Task: estimate the HSE06 ΔSCF on r2SCAN geometries result for the (Mg(Zn) + In(Zn)) complex in zinc(II) oxide (ZnO) (charge +1, atom: Mg with 4 O at 1.94 to 1.99 Å, part of the defect) (remark: such values missed their lab check, which had only other elements; the frozen core may make Mg's shifts 10 to 20% too large).
Answer: core-level Mg 2p binding-energy shift (relative to Mg on Zn's site at charge 0) 0.53 eV

Q: What does HSE06 ΔSCF on r2SCAN geometries give for the (V(N) + Mg(Al)) complex in aluminum nitride (AlN) (charge +2, atom: Mg with 3 N at 1.95 to 1.98 Å, part of the defect) (remark: such values missed their lab check, which had only other elements; the frozen core may make Mg's shifts 10 to 20% too large)?
A: The core-level Mg 2p binding-energy shift (relative to Mg on Al's site at charge -1) is 2.34 eV.

Q: What does HSE06 ΔSCF on r2SCAN geometries give for H(i) in magnesia (MgO) (charge -1, atom: Mg with 1 H at 1.76 Å and 6 O at 2.14 to 2.25 Å, 1.8 Å from the defect) (remark: such values missed their lab check, which had only other elements; the frozen core may make Mg's shifts 10 to 20% too large)?
A: The core-level Mg 2p binding-energy shift (relative to the perfect crystal) is -0.41 eV.

Task: estimate the PBEsol ΔSCF on r2SCAN geometries result for the (Mg(Si) + Ge(Si)) complex in alpha-quartz silicon dioxide (P3221, No. 154) (charge -2, atom: Mg with 4 O at 1.88 to 1.92 Å, part of the defect) (remark: such values missed their lab check, which had only other elements; the frozen core may make Mg's shifts 10 to 20% too large).
Answer: core-level Mg 2p binding-energy shift (relative to Mg on Si's site at charge -2) 0.10 eV